First-principles data

r2SCAN+D4 gives Al2SbAs (Cmmm) (3 + 3 superlattice) a strong-absorption edge at α = 10 × 10⁴ cm⁻¹ of 2.706 eV, a R(589 nm) of 31.62 %, a refractive index at a wavelength of 589 nm of 3.568, an extinction coefficient at 589 nm of 0.077, a refractive index at a wavelength of 193 nm of 1.005 and an extinction coefficient at 193 nm of 2.505.
Measurements on AuSn (B8_1, P63/mmc) find a band gap of 0 eV (a metal, no gap). HSE predicts that AuSn (P6/mmm) (1 + 1 superlattice) has a calculated band-gap energy of 0.00 eV.
HSE predicts that NbTi (P-6m2) (1 + 1 superlattice) has a calculated band-gap energy of 0.00 eV.
In experiments on CMo2 (P-3m1), the density is 9.06 g/cm³ (Mo2C type, hexagonal, x-ray) and a = 3.002, c = 4.729 Å (Mo2C type, pseudohexagonal). r²SCAN gives CMo2 (P-3m1) a theoretical density of 9.008 g/cm³, a mean NN distance of 2.114 Å, a lattice parameter along the a axis of 3.056 Å, a c-axis length of 4.649 Å and a Mo–neighbour distance averaged over the 3 closest atoms of 2.114 Å.
PET-OMat-S (machine-learned potential) gives MgCaGeSiN4 (P1) (2 + 2 superlattice) a bulk modulus of 121 GPa.
r2SCAN+SOC gives Zn2Ru2Y4BC (P4/mmm) (1 + 1 superlattice) a DOS within ~0.4 eV of EF of 0.445 states/eV per atom.
HSE gives LiMgIr4Sn4 (Pmm2) (1 + 1 superlattice) a calculated band-gap energy of 0.00 eV.
r²SCAN predicts that Al4NiPt2Co (Pmmm) has a DOS within ~0.4 eV of EF of 0.345 states/eV per atom, a spin polarization near EF of -6.12 % and a maximum local spin moment of 1.149 μB.
HSE predicts that Mg2LiY (P4/mmm) (3 + 3 superlattice) has a DOS within ~0.4 eV of EF of 0.581 states/eV per atom.
vdW-DF3-opt2 predicts that AuCuAgI4 (I-4) has a DOS within ~0.4 eV of EF of 0.718 states/eV per atom.
HSE gives RhCoMoTa (Pmmm) a polycrystalline transverse sound velocity of 2.877 km/s and a θD^el of 397.8 K.
GGA-PBEsol predicts that CrMnB2 (I-4m2) (1 + 1 superlattice) has a DOS within ~0.4 eV of EF of 0.660 states/eV per atom, a spin polarization near EF of 15.05 % and a maximum local spin moment of 1.523 μB.